DFT results

compound, case, functional, remark, result
"freestanding (001)-oriented ZrO2 thin film 2 cation layers thick, cut from the ferroelectric orthorhombic Pca2_1 phase", "polar axis c, with 1 × (F⁻ added on the positive face and O replaced by F on the negative face) per 27 Å² cell, faces named by its polarization as cut", r2SCAN+rVV10, "not checked against measurements; the film left that phase as it relaxed, and what it became depends on the search", mean cation Bader charge in cation layer 1 (counted from the polarization's positive face) 2.62 e; mean cation Bader charge in cation layer 2 (counted from the polarization's positive face) 2.64 e
free-standing (112) slab of tetragonal (P42/nmc) Hf0.5Zr0.5O2 with 8 cation layers, "indexed on a 3.6 × 3.6 × 5.2 Å cell, Hf and Zr in alternate planes, with 1 × (O replaced by NH) on each face per 37 Å² cell", r2SCAN+rVV10, not checked against measurements; it may have no barrier to the lower form; sensitive to the arrangement of H; only metastable, mean cation Bader charge in cation layer 1 (counted from the face with the higher vacuum level) 2.58 e; mean cation Bader charge in cation layer 2 (counted from the face with the higher vacuum level) 2.65 e; mean cation Bader charge in cation layer 3 (counted from the face with the higher vacuum level) 2.69 e; mean cation Bader charge in cation layer 4 (counted from the face with the higher vacuum level) 2.67 e; mean cation Bader charge in cation layer 5 (counted from the face with the higher vacuum level) 2.68 e; mean cation Bader charge in cation layer 6 (counted from the face with the higher vacuum level) 2.66 e
a free-standing (011) film of 8 cation layers cut from polar orthorhombic (Pca21) HfO2, "polar axis c, with 1 × (O replaced by 2 Cl) on each face per 37 Å² cell", r2SCAN+rVV10, not checked against measurements; it may have no barrier to the lower form; only metastable, mean cation Bader charge in cation layer 1 (counted from the polarization's positive face) 2.57 e; mean cation Bader charge in cation layer 2 (counted from the polarization's positive face) 2.64 e; mean cation Bader charge in cation layer 3 (counted from the polarization's positive face) 2.66 e; mean cation Bader charge in cation layer 4 (counted from the polarization's positive face) 2.66 e; mean cation Bader charge in cation layer 5 (counted from the polarization's positive face) 2.66 e; mean cation Bader charge in cation layer 6 (counted from the polarization's positive face) 2.66 e